Calculated properties

| Crystal | Space group | Functional | Result |
|---|---|---|---|
| W4Al17 | C2/c | r2SCAN meta-GGA | density of states at the Fermi level with spin-orbit coupling 0.24 per eV per atom; spin-orbit-corrected cohesive energy E_coh 4.52 eV per atom |
| Mg4Al3 | C2/m | r2SCAN meta-GGA | spectral extent of optical hyperbolicity 0.00 eV; interband ε2 averaged over 800–2500 nm 60 |
| KI4 | P1 | r2SCAN+rVV10 | C_abs/V of a small sphere in water (400–700 nm) 23 μm²/μm³; C_abs/V of a small sphere in water (700–1350 nm) 14 μm²/μm³ |
| BaSr2CaIn4 | R-3m | r2SCAN meta-GGA | mean Bader effective charge QB of Ba 1.06 e; mean Bader effective charge QB of Sr 1.28 e; mean Bader effective charge QB of Ca 1.33 e; mean Bader effective charge QB of In -1.24 e |
| SrCaSiS4 | Ama2 | r2SCAN meta-GGA | linear pressure coefficient of Eg -0.4 meV/GPa; computed band gap volume deformation potential 0.01 eV; computed V(∂Eg^dir/∂V) -0.13 eV; inverse volume compressibility 37.6 GPa |
| La6Ge2Bi3Te | C2/m | r2SCAN+rVV10 | average volume per atom 34 Å³ per atom |
| KTlGeSe3 | C2/m | r2SCAN+rVV10 shifted to the HSE06 gap | refractive index nb at 589 nm 2.80; index of refraction at 26° to the a-axis for a wavelength of 589 nm 2.88; refractive index at 589 nm at 59° to the c axis 3.05 |
| Sm3OSF5 | Pm | r2SCAN meta-GGA | electron band mass 0.68 m_e |